With PET-MAD-S 1.6 (machine-learned potential), we obtain for Tl2ThSnS4 in P2/m (remark: without LO-TO splitting) a highest-frequency Γ mode without LO–TO splitting of 293 cm⁻¹.
Calculations on SrCa3S4 in P4/mmm (+1.5% uniaxial strain along [110]) with HSE06 hybrid DFT (remark: without LO-TO splitting) yield a highest-frequency Γ mode without LO–TO splitting of 293 cm⁻¹.
Calculations on RhPt2Zn in Cmmm (-4.5% biaxial strain in the (001) plane, other dimensions held) with HSEsol (remark: without LO-TO splitting) yield a highest-frequency Γ mode without LO–TO splitting of 303 cm⁻¹.
Calculations on Be5STe4 in R3m with HSE06 hybrid DFT (remark: without LO-TO splitting) yield a highest-frequency Γ mode without LO–TO splitting of 599 cm⁻¹.